Calculated properties

adsorbate-free Cu (111) facet, surface Cu atom (bonded to H and 9 Cu; level with the adsorbate-free surface's top heavy atom; one of 4 alike) beside reacted GeH2 (split into Ge (on Cu) and 2 × H (on Cu)), adsorbed at a surface density of 1.14 × 10¹⁴ per cm²
functional: r2SCAN ΔSCF on r2SCAN+rVV10 geometries
remark: its lab check passed, but had no case like this; other products may be lower
EB(Cu 2p3/2) (EF = 0, calibrated to one experimental line): 932.69 eV
ΔEB(Cu 2p3/2) relative to the substrate line: -0.12 eV
initial-state component of the Cu 2p3/2 binding energy shift with respect to the substrate line: -0.16 eV
final-state component of the Cu 2p3/2 CLS (referenced to the substrate line): 0.04 eV